Compound  Symmetry  System  Theory  Remark  Lattice thermal conductivity at 200 K [W/(m K)]  Lattice thermal conductivity at 400 K [W/(m K)]  Lattice thermal conductivity at 600 K [W/(m K)]
3C-SiC  F4̄3m  F-on-C substitution, N_defect = 1e20 cm^-3, charge state +3, free-carrier scattering omitted  r²SCAN + T-matrix and Boltzmann transport  this method missed its lab check on dopants that give free carriers; the defect's scattering is probably a little low; rough, as a distortion around the defect is nearly unstable  291  177  128